Simulation summary

[r²SCAN] titanium silicon carbide (Ti₃SiC₂) in P6₃/mmc, Re interstitial: Bader charge on Re = -1.49 e, μ(Re) = 0 μB, V_rel = 14.4 Å³, shortest Re-Si interatomic distance = 2.33 Å, shortest Re-Ti interatomic distance = 2.55 Å
[r²SCAN] VN in P-6m2, added Re atom, having taken the site of one V, which it pushed off: Bader charge on Re = 1.33 e, μ(Re) = 0 μB, V_rel = 21.8 Å³, shortest Re-N interatomic distance = 2.04 Å
[r²SCAN] trinickel silicide (Ni₃Si) in Pm3̄m, Ni-site Re: Bader charge on Re = -0.19 e, μ(Re) = 0.43 μB, V_rel = 6.7 Å³, shortest Re-Ni interatomic distance = 2.51 Å, shortest Re-Si interatomic distance = 2.52 Å
[r²SCAN] zirconium nitride (ZrN) in Fm3̄m, Re interstitial: Bader charge on Re = 0.09 e, μ(Re) = 0 μB, V_rel = 25.2 Å³, shortest Re-N interatomic distance = 2.02 Å, shortest Re-Zr interatomic distance = 2.27 Å